Computed values

formula; symmetry; method; electron effective mass [electron masses]
BrOSb; P4/nmm, #129; r2SCAN+D3(BJ); 0.36